Crystal	Symmetry	Theory	Result
Bi₄PtPdSr₂	Amm2, orthorhombic	r2SCAN+rVV10	nearest neighbours (Pd–Bi) 2.68 Å; nearest neighbours (Pt–Bi) 2.69 Å; nearest neighbours (Sr–Bi) 3.53 Å
BOF	Cm, monoclinic	r2SCAN+rVV10	nearest neighbours (B–F) 1.33 Å; nearest neighbours (B–O) 1.37 Å
SnRhCoSc	F4̄3m, cubic	r²SCAN	nearest neighbours (Co–Sn) 2.74 Å; nearest neighbours (Sc–Co) 2.74 Å; nearest neighbours (Sc–Rh) 2.74 Å
GaAg₄Mg₃	I4/mmm, tetragonal	r²SCAN	nearest neighbours (Ag–Ga) 2.81 Å; nearest neighbours (Mg–Ag) 2.81 Å
NiGa2Se4	P-3m1	r2SCAN+rVV10	nearest neighbours (Ga–Se) 2.34 Å; nearest neighbours (Ni–Se) 2.51 Å
NbScCa₂O₆	C2/m, monoclinic	r²SCAN	nearest neighbours (Nb–O) 1.99 Å; nearest neighbours (Sc–O) 2.08 Å; nearest neighbours (Ca–O) 2.32 Å
C14H14N2O	P-1	r2SCAN+rVV10	nearest neighbours (C–H) 1.08 Å; nearest neighbours (C–N) 1.16 Å; nearest neighbours (C–O) 1.23 Å; nearest neighbours (C–C) 1.36 Å
YFe4Al	F-43m	r²SCAN	nearest neighbours (Fe–Fe) 2.51 Å; nearest neighbours (Fe–Al) 2.95 Å; nearest neighbours (Y–Fe) 2.95 Å